Calculated properties

PET-OMat-S (machine-learned potential) gives GdZn2Ge2 (I4/mmm) a shear modulus (VRH average) of 11.71 GPa, a Young's modulus (Voigt–Reuss–Hill average) of 33.14 GPa, a C11 of 133.6 GPa, a C12 of 34.25 GPa, a C13 of 38.70 GPa and a C33 of 99.08 GPa.

SevenNet-0 (machine-learned potential) gives Hg4Ag5 (I4/mmm) a shear modulus (VRH average) of 4.47 GPa, a Young's modulus (Voigt–Reuss–Hill average) of 13.08 GPa, a C11 of 66.87 GPa, a C12 of 63.68 GPa, a C13 of 56.65 GPa and a C33 of 72.05 GPa.

PET-OMat-S (machine-learned potential) predicts that V3GaC2 (P63/mmc) has a shear modulus (VRH average) of 128.9 GPa, a Young's modulus (Voigt–Reuss–Hill average) of 311.8 GPa, a C11 of 342.7 GPa, a C12 of 78.15 GPa, a C13 of 118.4 GPa and a C33 of 293.5 GPa.

PBEsol predicts that MgSc2GeO6 (R3) has a shear modulus (VRH average) of 84.62 GPa, a Young's modulus (Voigt–Reuss–Hill average) of 217.4 GPa, a C11 of 316.1 GPa, a C12 of 148.8 GPa and a C13 of 95.55 GPa.